Calculations on PtCu6 in R-3m with DFT (PBEsol) yield a calculated band gap E_g of 0.0 eV.
With DFT (PBEsol), we obtain for a Li-for-Zr substitution (LiZr) in zircon-type ZrSiO4 (substituted fraction x = 1/6) a total spin moment m_s of the cell of 2.999 Bohr magnetons and a maximum local spin moment of 0.268 Bohr magnetons.
Calculations on Au2AsPO8 in C2 with r2SCAN meta-GGA (remark: doubtful) yield a hole effective mass m_h* harmonically averaged over directions of 2.517 m₀.
Calculations on the (100) face of CoPdNi2 in I-4m2 (5.4-Å-thick slab) with HISS (remark: doubtful: the cells may be in different spin or electronic states, so their differences needn't come from the stated change) yield a magnetic moment per atom of 1.0 Bohr magnetons per atom.
Calculations on the (110) face of TiVCrMn in P4mm (8.2-Å-thick slab) with DFT (PBEsol) yield a calculated band gap E_g of 0.0 eV.
Calculations on a Sn-for-Bi substitution (SnBi) in Pd3Bi2S2 in I2_13 (substituted fraction x = 1/8) with HSE06 hybrid DFT yield a substitutional energy of -0.2 eV.
With N12, we obtain for a neutral vacancy on the Ru sublattice (VRu) in K2RuF2Cl4 in C2/m (calculated in a cell of 36 atoms) a calculated highest occupied to lowest unoccupied eigenvalue gap of 0.000 eV.
With HSE06 hybrid DFT, we obtain for a Ga-for-Cd substitution (GaCd) (site 1 of 2) in cadmium titanate in Pmc2_1 (substituted fraction x = 1/8) a calculated width of the largest electronic gap close to E_F of 3.522 eV and a calculated highest occupied to lowest unoccupied eigenvalue gap of 0.000 eV. As measured, undoped CdTiO3 (phase not stated) has a band gap of 2.8 eV.
Calculations on the (001) surface of MgRh4Se8 in F-43m (5.2 Å film) with DFT-LDA yield a WF of 5.2 eV.
With r2SCAN meta-GGA, we obtain for MgVSiO5 in Cc a maximum local spin moment of 0.804 Bohr magnetons.
Calculations on the (001) surface of cubic Zr2C in Fd-3m (9.3 Å film) with r2SCAN meta-GGA yield a surface formation energy of 1.8 J m⁻².
With PET-OMAD-S (machine-learned potential), we obtain for a neutral In vacancy in Nb2In in I4/mmm (27-atom cell, Nb-rich) a formation enthalpy of 3.1 eV.
Calculations on hexagonal gallium(III) sulfide with HSE06 hybrid DFT yield a formation enthalpy of -0.8 eV atom⁻¹. Experiment gives Ga2S3 (Cc) a formation enthalpy of -122.8 kcal/mol, or -1.065 eV/atom (298 K).
With HSE06 hybrid DFT, we obtain for the (10-10) face of FeIrGa in P-62m (10.3-Å-thick slab) a magnetic moment per atom of 1.3 Bohr magnetons per atom.
With AM05, we obtain for TaPtCuZn in F-43m (remark: doubtful: it includes the strain energy of another functional's geometry) a formation enthalpy of -0.3 eV atom⁻¹.
With r2SCAN+D3(BJ), we obtain for NbI3Br in C2/m an average volume per atom of 35 A^3/atom.
With vdW-DF, we obtain for a Nb-for-Ge substitution (NbGe) in rutile germania (substituted fraction x = 1/16) a total spin moment m_s of the cell of 0.926 Bohr magnetons and a maximum local spin moment of 0.677 Bohr magnetons.
With SCAN, we obtain for a Ti-for-Sc substitution (TiSc) (site 1 of 3) in scandium(III) sulfide in R-3 (substituted fraction x = 1/12) a total spin moment m_s of the cell of 1 Bohr magnetons and a maximum local spin moment of 0.705 Bohr magnetons.
Calculations on the (100) face of LaPd5Ag2 in I4/mmm (10.4-Å-thick slab) with r2SCAN+rVV10+SOC yield a WF of 4.2 eV.
With DFT-LDA, we obtain for the (110) surface of CuAsO4 in I41md (9.0 Å film) a calculated band gap E_g of 0.2 eV.
Calculations on Y4ScAlO9 in P2_1/c with DFT (PBEsol) yield an electron effective mass of 0.56 m₀.
Calculations on a Si-for-P substitution (SiP) in SrGeP2O8 in C2/c (substituted fraction x = 1/8) with r2SCAN+D3(BJ) yield a total spin moment m_s of the cell of 1 Bohr magnetons and a maximum local spin moment of 0.544 Bohr magnetons.
Calculations on a neutral vacancy on the Hf sublattice (VHf) in HfZrSnN in P-6m2 (calculated in a cell of 32 atoms) with r2SCAN meta-GGA yield a N(E) within ~0.4 eV of E_F of 0.389 states/eV per atom.
With DFT-LDA, we obtain for the (010) face of BiAs3Se6 in P2_1/m (7.7-Å-thick slab) an ionization potential (IP) of 5.5 eV.
Calculations on HfTa2MoC4 in C2/m with PET-OMAD-S (machine-learned potential) (remark: without LO-TO splitting) yield a highest-frequency Γ mode without LO–TO splitting of 718 cm⁻¹.
Calculations on a sheet of 4H-silver iodide in P6_3mc (3 monolayers) with HSE06+D3 yield a calculated E_g (direct) of 2.792 eV and a hole effective mass m_h* harmonically averaged over directions of 0.641 m₀. Experimentally, bulk AgI (wurtzite, P63mc) has a band gap of 2.8 eV (300 K).
With r2SCAN meta-GGA, we obtain for a neutral Zr vacancy (site 2 of 2) in Zr3In in I4/mmm (36-atom cell) a N(E) within ~0.4 eV of E_F of 0.930 states/eV per atom.
With TASK, we obtain for strontium yttrium oxide in Cmcm (remark: doubtful) a hole effective mass m_h* harmonically averaged over directions of 1.656 m₀.
With r2SCAN+rVV10, we obtain for MgNi4Ga3 in R-3m a formation enthalpy of -0.4 eV atom⁻¹.
Calculations on CuSn2 in Fm-3m with r2SCAN+SOC (remark: doubtful) yield a N(E) within ~0.4 eV of E_F of 0.488 states/eV per atom.
Calculations on the (001) face of zinc tungstate in P2_1/c (7.7-Å-thick slab) with DFT (PBEsol) yield a calculated E_g (direct) of 2.222 eV.
With DFT (PBEsol), we obtain for neutral Cu on the Al site (CuAl) in YCu3Al2 in Cmcm (calculated in a cell of 24 atoms) a N(E) within ~0.4 eV of E_F of 0.453 states/eV per atom.